With DFT-r2SCAN, we obtain for a (210) slab of Pd5Pb3 [P2/c] (remark: perhaps lowered by a distortion) a specific surface energy of 0.82 J/m^2.
With r²SCAN+rVV10, we obtain for a (001) slab of CsNi4Ge3 [P4/mmm] (no spin) a specific surface energy of 0.42 J/m^2.
With r²SCAN+rVV10, we obtain for a (102) slab of NdAgCl4 [P4/nbm] (remark: perhaps lowered by a distortion) a specific surface energy of 0.40 J/m^2.
Calculations on a (11-20) slab of CuZnRhO3 [R3m] with DFT-r2SCAN yield a specific surface energy of 1.42 J/m^2.
Calculations on a (10-17) slab of Na3CuTa3NbO12 [R3] with DFT-r2SCAN (remark: may be polar) yield a specific surface energy of 1.08 J/m^2.
With DFT-r2SCAN, we obtain for the (100) surface of Sr5CaCu12Si6Se24 [C2] a specific surface energy of 0.68 J/m^2.
Calculations on a (101) slab of LiZn3InS5 [P1] with r²SCAN+rVV10 yield a specific surface energy of 0.71 J/m^2.
Calculations on a (100) slab of PdPtRu2Te8 [P-1] with r²SCAN+rVV10 yield a specific surface energy of 0.64 J/m^2.